Computed values

crystal	method	remark	energy of the substitutional Ca above the most stable state of Ca there [eV]	energy of the pair of substitutional Ca and a vacancy on Rh sites above the most stable state of Ca there [eV]	energy of the Ca interstitial or interstitialcy above the most stable state of Ca there [eV]
Ca grain-boundary diffusion in fcc Rh along the Σ5 (310)[001] symmetric tilt boundary	RPBE	the same calculation in r2SCAN missed its lab check	0.00	0.49	0.79